DFT results

With RPBE//r²SCAN+rVV10, we obtain for aniline adsorbed on bare (111) face of copper (lateral cell area: 0.88 nm²) (remark: not checked against measurements) an adsorption energy of the intact molecule, negative when bound of 0.51 eV.
Calculations on cyclo[CCH2CHCHCHCH2CH2CH] on Si-terminated IrSi(011) (axes b < a < c) with rev-vdW-DF2 yield a q_ads (Bader) of -1.18 e, a ΔΦ_ads at an area of 1.57 nm² per adsorbate of -0.46 eV and a harmonic ν_max of the adsorbate of 3012 cm-1.